Calculated properties

We ran rev-vdW-DF2//r2SCAN+rVV10 on the reaction [C8H11O2Si]* + Mo(CO)6 → [C8H11O2Si]Mo(CO)5* + CO at a full inhibitor layer of trimethoxy(phenyl)silane (bound by SiPh(OMe)3 + H* → SiC8H11O2* + CH4O; 2.1 per nm²), less one molecule per cell, on a-SiO2 with a surface OH coverage of 4.1 per nm² (surface cell area 1.45 nm²) (remark: not checked against measurements; one patch of a glass that a learned potential made; the reference layer relaxed to a lower form; the slab has a lower form) and found that its transition-state energy relative to the separated reactants is 1.04 eV, its activation barrier from the adsorbed state is 1.70 eV, its ΔE_rxn (separated reactants → adsorbed products) is 0.54 eV and its E(separated products) − E(separated reactants) is 0.71 eV.

We ran optB88-vdW//r2SCAN+rVV10 on the reaction MoOCl4 → MoOCl3* + Cl* at a full inhibitor layer of ethanol (bound by EtOH → C2H5O* + ½ H2; 6.7 per nm²) on bare W(110) surface (surface cell area 1.48 nm²) (remark: not checked against measurements; the top may be a constrained point on the way into the layer) and found that its transition-state energy relative to the separated reactants is -0.15 eV.

When the reaction Hf(NMe2)4 → HfC8H24N4(H)* (in which the surface's O-H bond parts, with what it took from the surface in brackets; Hf(NMe2)4 = tetrakis(dimethylamido)hafnium) at a full inhibitor layer of bis(dimethylamino)dimethylsilane (bound by SiMe2(NMe2)2 + H* → SiC4H12N* + C2H7N; 1.7 per nm²), less one molecule per cell, on a-HfO2 with a surface OH coverage of 6.7 per nm² (surface cell area 1.19 nm²) is calculated with ωB97M-V//r2SCAN+rVV10 (remark: not checked against measurements; one patch of a glass that a learned potential made; other bonds change too), the transition-state energy relative to the separated reactants is -1.48 eV, the shift of the transition-state energy by the inhibitor, inhibited less uninhibited surface, each at its best site is 1.17 eV and the ΔE_rxn (separated reactants → adsorbed products) is -3.44 eV.

When the reaction Ru(tmm)(CO)3 → Ru(tmm)(CO)2* + CO (Ru(tmm)(CO)3 = tricarbonyl(trimethylenemethane)ruthenium) at a full inhibitor layer of butylphosphonic acid (bound by BuPO3H2 + OH* → PC4H10O3* + H2O; 4.5 per nm²) on hydroxylated (-111) surface of monoclinic ZrO2, with 4.5 bridging OH groups per nm² (surface cell area 1.33 nm²) is calculated with rev-vdW-DF2//r2SCAN+rVV10 (remark: not checked against measurements; a surface atom is drawn up, over an unknown barrier; from a constrained structure, not a true saddle; the reference layer relaxed to a lower form), the transition-state energy relative to the separated reactants is 8.31 eV, the activation barrier from the adsorbed state is 8.82 eV and the shift of the transition-state energy by the inhibitor, inhibited less uninhibited surface, each at its best site is 7.39 eV.

When the reaction Mo(NMe2)4 → Mo(NMe2)3* + NMe2* (with one of the surface's OH pulled off it and onto the Mo in the product's settled form, so that the unit has no bond to the surface; Mo(NMe2)4 = tetrakis(dimethylamido)molybdenum) on a-Al2O3 with a surface OH coverage of 7.2 per nm² (surface cell area 1.11 nm²) is calculated with rev-vdW-DF2//r2SCAN+rVV10 (remark: r2SCAN+rVV10 missed its lab check on barriers; a higher saddle may lie on the way; a structure isn't fully relaxed; crowded by its periodic images; one patch of a glass that a learned potential made; other bonds change too; the slab has a lower form), the transition-state energy relative to the separated reactants is 0.23 eV.

We ran r2SCAN+rVV10 on the reaction AlMe3 → AlMe2* + Me* (AlMe3 = trimethylaluminium) at a full inhibitor layer of butanethiol (bound by BuSH → C4H9S* + ½ H2; 5.7 per nm²) on bare Ru(0001) surface (surface cell area 1.57 nm²) (remark: not checked against measurements; the inhibitors move aside, over an unknown barrier; the top may be a constrained point on the way into the layer) and found that its transition-state energy relative to the separated reactants is 1.33 eV.

When the reaction Hf(NMe2)4 → Hf(NMe2)3* + NMe2* (Hf(NMe2)4 = tetrakis(dimethylamido)hafnium) at a full inhibitor layer of butylphosphonic acid (bound by BuPO3H2 → PC4H10O3* + ½ H2; 5.4 per nm²) on bare Cu(111) (1.48 nm² cell) is calculated with rev-vdW-DF2//r2SCAN+rVV10 (remark: not checked against measurements; a surface atom is drawn up, over an unknown barrier; from a constrained structure, not a true saddle; its electronic state is in doubt), the transition-state energy relative to the separated reactants is 3.36 eV and the activation barrier from the adsorbed state is 3.84 eV.

We ran r2SCAN on r2SCAN+rVV10 geometries on the reaction Si-H + H2O → Si-OH + H2 of one molecule with one Si-H bond in hydrogenated a-SiCN containing 39 atom % H (Si36N22C28H54 supercell) (3-bond average, typical sites) (remark: barely checked against measurements; the glass is a bond-switching model; probably about 0.2 eV too low, to judge by coupled cluster on molecules) and found that its transition state energy E_TS (referenced to the free gas and pristine glass) is 1.63 eV and its E_a (from the molecule's lowest state next to the bond) is 1.95 eV.

When the reaction Hf(NMe2)4 → HfC8H24N4(H2)* (in which the surface's O-H bond parts, with what it took from the surface in brackets; Hf(NMe2)4 = tetrakis(dimethylamido)hafnium) at a full inhibitor layer of trimethoxy(propyl)silane (bound by Si(nPr)(OMe)3 + H* → SiC5H13O2* + CH4O; 1.6 per nm²) on a-Ta2O5 with a surface OH coverage of 4.7 per nm² (surface cell area 1.27 nm²) is calculated with rev-vdW-DF2//r2SCAN+rVV10 (remark: not checked against measurements; one patch of a glass that a learned potential made; the slab has a lower form; the top may be a constrained point on the way into the layer), the transition-state energy relative to the separated reactants is 0.18 eV.

We ran optB88-vdW//r2SCAN+rVV10 on the reaction Mo(NtBu)2(NMe2)2 → Mo(NtBu)2(NMe2)* + NMe2* (Mo(NtBu)2(NMe2)2 = bis(tert-butylimido)bis(dimethylamido)molybdenum) at a full inhibitor layer of aniline (bound by aniline → C6H6N* + ½ H2; 2.6 per nm²) on bare Mo(110) (1.54 nm² cell) (remark: not checked against measurements; from a constrained structure, not a true saddle) and found that its transition-state energy relative to the separated reactants is 2.31 eV, its activation barrier from the adsorbed state is 3.39 eV and its shift of the transition-state energy by the inhibitor, inhibited less uninhibited surface, each at its best site is 6.33 eV.

We ran HSE06-D3(BJ)//r2SCAN+rVV10 on the reaction [C2H5O]* + MoCl5 → Cl* + [C2H5O]MoCl4 at a full inhibitor layer of ethanol (bound by EtOH + OH* → C2H5O* + H2O; 5.6 per nm²), less one molecule per cell, on Cu2O(100) with a bridging OH density of 5.6 nm⁻², as a model of the native oxide on Cu (surface cell area 1.43 nm²) (remark: not checked against measurements; from a constrained structure, not a true saddle; its electronic state is in doubt) and found that its transition-state energy relative to the separated reactants is -0.98 eV and its activation barrier from the adsorbed state is 0.81 eV.

When the reaction Mo(cht)(CO)3 → Mo(cht)(CO)2* + CO (Mo(cht)(CO)3 = tricarbonyl(cycloheptatriene)molybdenum) at a full inhibitor layer of acetic acid (bound by AcOH + NH2* → C2H3O2* + NH3; 4.3 per nm²), less one molecule per cell, on amorphous Si3N4 with 4.3×10¹⁴ cm⁻² NH2 and 4.3×10¹⁴ cm⁻² NH (surface cell area 1.16 nm²) is calculated with HSE06-D3(BJ)//r2SCAN+rVV10 (remark: not checked against measurements; its edge-sharing tetrahedra may be unusually reactive; one patch of a glass that a learned potential made; the slab has a lower form), the transition-state energy relative to the separated reactants is 0.85 eV, the activation barrier from the adsorbed state is 1.74 eV, the shift of the transition-state energy by the inhibitor, inhibited less uninhibited surface, each at its best site is 0.36 eV, the ΔE_rxn (separated reactants → adsorbed products) is 0.65 eV and the E(separated products) − E(separated reactants) is 0.85 eV.